GGA-PBEsol gives V solute substituting for W at the edge dislocation with Burgers vector 1/2⟨111⟩ in cubic tungsten (Im-3m) (slip vector 1/2⟨111⟩ on (110), line sense along ⟨112⟩, one defect per 7.7 Å of dislocation length) a V nearest-neighbour distance in bulk of 2.71 angstrom and a Löwdin partial charge of V in bulk material of 0.33 e. r2SCAN meta-GGA predicts that V substituting for Al at an a-type threading edge dislocation (TED) in hexagonal aluminum nitride (P63mc) (Burgers vector 1/3⟨11-20⟩, line along [0001], glide plane (1-100), core structure: 4 ring, one defect per 10.0 Å of line) has a shortest interatomic distance from V in the bulk crystal (charge state 0) of 1.97 angstrom, a q_Löwdin(V), bulk, defect charge 0 of 1.22 e, a Hirshfeld-projected atomic moment of vanadium in the bulk for defect charge 0 of 1.73 μ_B and a ΔV_rel (bulk, q = 0) of 3.6 Å³.